Calculated properties

[r²SCAN+U] CsAgCoF6 [P-1]: largest local moment = 3.08 μ_B, magnetisation μ_0M = 0.00 T, ferromagnetic stabilization energy relative to the lowest competing magnetic order = -42 meV per magnetic atom
[r2SCAN meta-GGA] Ba3ScRhBi4 [Cm] (remark: the magnetic order is undecided): largest local moment = 0.19 μ_B, magnetisation μ_0M = 0.01 T, spin polarization ratio at the Fermi energy (absolute value) = 3 %, ferromagnetic stabilization energy relative to the lowest competing magnetic order = 0.0 meV per magnetic atom
[r2SCAN meta-GGA] Sc4ZrN2 [P-3m1] (remark: the magnetic order is undecided): largest local moment = 0.43 μ_B, magnetisation μ_0M = 0.06 T, spin polarization ratio at the Fermi energy (absolute value) = 18 %, ferromagnetic stabilization energy relative to the lowest competing magnetic order = 0.0 meV per magnetic atom
[r2SCAN meta-GGA] Ba6Ni3ScHfOsO18 [R3m]: largest local moment = 1.28 μ_B, magnetisation μ_0M = 0.00 T, ferromagnetic stabilization energy relative to the lowest competing magnetic order = -42 meV per magnetic atom
[r2SCAN meta-GGA] Mg2MoO4 [Fd-3m]: largest local moment = 0.99 μ_B, magnetisation μ_0M = 0.00 T, ferromagnetic stabilization energy relative to the lowest competing magnetic order = -2 meV per magnetic atom
[r2SCAN meta-GGA] V9Cr3Ni4 [P4/mmm] (remark: the magnetic order is undecided): largest local moment = 2.45 μ_B, magnetisation μ_0M = 0.01 T, spin polarization ratio at the Fermi energy (absolute value) = 14 %
[r2SCAN meta-GGA] Zr3CoZn [I4mm]: largest local moment = 1.60 μ_B, magnetisation μ_0M = 0.20 T, spin polarization ratio at the Fermi energy (absolute value) = 21 %, ferromagnetic stabilization energy relative to the lowest competing magnetic order = 8 meV per magnetic atom
[r2SCAN meta-GGA] Ba3MnIr3O14 [Cm]: largest local moment = 2.61 μ_B, magnetisation μ_0M = 0.00 T, spin polarization ratio at the Fermi energy (absolute value) = 0.00 %, ferromagnetic stabilization energy relative to the lowest competing magnetic order = -16 meV per magnetic atom
[r2SCAN meta-GGA] Mn2TiTe4 [C2/m]: largest local moment = 4.29 μ_B, magnetisation μ_0M = 0.64 T, spin polarization ratio at the Fermi energy (absolute value) = 98 %, ferromagnetic stabilization energy relative to the lowest competing magnetic order = 7 meV per magnetic atom
[r²SCAN+U] SrCo3(P2O7)2 [P21/c]: largest local moment = 2.65 μ_B, magnetisation μ_0M = 0.00 T, ferromagnetic stabilization energy relative to the lowest competing magnetic order = -2 meV per magnetic atom
[r2SCAN meta-GGA] Ti6CuGa [Pm-3] (remark: the magnetic order is undecided): largest local moment = 0.06 μ_B, magnetisation μ_0M = 0.05 T, spin polarization ratio at the Fermi energy (absolute value) = 14 %, ferromagnetic stabilization energy relative to the lowest competing magnetic order = 0.0 meV per magnetic atom
[r2SCAN meta-GGA] Y4Co18NiOs [Imm2]: largest local moment = 1.95 μ_B, magnetisation μ_0M = 1.07 T, spin polarization ratio at the Fermi energy (absolute value) = 66 %, ferromagnetic stabilization energy relative to the lowest competing magnetic order = 50 meV per magnetic atom
[r2SCAN meta-GGA] PbFe4TeO9 [Pmc21]: largest local moment = 3.75 μ_B, magnetisation μ_0M = 0.00 T, ferromagnetic stabilization energy relative to the lowest competing magnetic order = -274 meV per magnetic atom
[r2SCAN meta-GGA] ZnNbF6 [Pnma] (remark: the magnetic order is undecided): largest local moment = 0.50 μ_B, magnetisation μ_0M = 0.00 T, ferromagnetic stabilization energy relative to the lowest competing magnetic order = 0.0 meV per magnetic atom
[r²SCAN+U] Ni4FeGeO8 [R3m]: largest local moment = 3.74 μ_B, magnetisation μ_0M = 0.16 T, spin polarization ratio at the Fermi energy (absolute value) = 100 %, ferromagnetic stabilization energy relative to the lowest competing magnetic order = -89 meV per magnetic atom
[r2SCAN meta-GGA] Ba2V4As3Te [P4/mmm]: largest local moment = 1.68 μ_B, magnetisation μ_0M = 0.00 T, spin polarization ratio at the Fermi energy (absolute value) = 0.00 %, ferromagnetic stabilization energy relative to the lowest competing magnetic order = -161 meV per magnetic atom
[r²SCAN+U] FeF3 [I41/amd]: largest local moment = 4.07 μ_B, magnetisation μ_0M = 0.00 T, ferromagnetic stabilization energy relative to the lowest competing magnetic order = -143 meV per magnetic atom; vs expt.: FeF3 (R-3c): saturation magnetisation = 0.004 T (300 K, weak net moment of antiferromagnet); FeF3 (pyrochlore, Fd-3m): ordered moment = 3.32 μB (for Fe, neutron diffraction)
[r2SCAN meta-GGA] YCoCH [P42/mmc]: largest local moment = 1.06 μ_B, magnetisation μ_0M = 0.00 T, spin polarization ratio at the Fermi energy (absolute value) = 0.00 %, ferromagnetic stabilization energy relative to the lowest competing magnetic order = -46.8 meV per magnetic atom
[r2SCAN meta-GGA] FeAl4 [Pmmn]: largest local moment = 0.89 μ_B, magnetisation μ_0M = 0.00 T, spin polarization ratio at the Fermi energy (absolute value) = 0.00 %, ferromagnetic stabilization energy relative to the lowest competing magnetic order = -11.6 meV per magnetic atom
[r²SCAN+U+rVV10] BiCoGaO6 [P6322]: largest local moment = 0.92 μ_B, magnetisation μ_0M = 0.00 T, spin polarization ratio at the Fermi energy (absolute value) = 0.00 %, ferromagnetic stabilization energy relative to the lowest competing magnetic order = -5 meV per magnetic atom
[r²SCAN+U+rVV10] Fe12O15(OH)6·H2O [C2]: largest local moment = 3.96 μ_B, magnetisation μ_0M = 0.00 T, ferromagnetic stabilization energy relative to the lowest competing magnetic order = -212 meV per magnetic atom
[r2SCAN meta-GGA] NbCo [Pnma]: largest local moment = 1.12 μ_B, magnetisation μ_0M = 0.00 T, spin polarization ratio at the Fermi energy (absolute value) = 0.00 %, ferromagnetic stabilization energy relative to the lowest competing magnetic order = -39.9 meV per magnetic atom
[r²SCAN+rVV10] FeSnSe3 [P-1]: largest local moment = 3.25 μ_B, magnetisation μ_0M = 0.00 T, spin polarization ratio at the Fermi energy (absolute value) = 1 %
[r²SCAN+U] KSrTiRuO6 [F-43m]: largest local moment = 1.42 μ_B, magnetisation μ_0M = 0.00 T, spin polarization ratio at the Fermi energy (absolute value) = 0.00 %, ferromagnetic stabilization energy relative to the lowest competing magnetic order = -134.1 meV per magnetic atom